Simulation summary

According to PBEsol, ScNbNi4Al2 (space group P-6m2, No. 187) has a C33 of 243.4 GPa, a C44 of 53.25 GPa, a Voigt-Reuss-Hill Poisson ratio ν_VRH of 0.322, a polycrystalline P-wave velocity of 6.118 km/s, a polycrystalline shear wave velocity of 3.138 km/s and a Debye temperature from elastic constants of 437.3 K. According to r2SCAN+D3(BJ), Al6Se5S (space group P3m1, No. 156) (-3% isotropic strain within the (0001) plane) has a calculated direct gap E_g,dir of 2.801 eV.